Simulation summary

crystal, symmetry, theory, elastic constant C44 [GPa], Hill-averaged Poisson ratio, longitudinal wave velocity of the polycrystalline aggregate [km s⁻¹], S-wave velocity of the polycrystalline material [km s⁻¹], θD from the mean sound velocity [K]
K2TeO4, "I4/mmm, No. 139", SevenNet-l3i5 (machine-learned potential), 18.10, 0.224, 5.054, 3.013, 395.6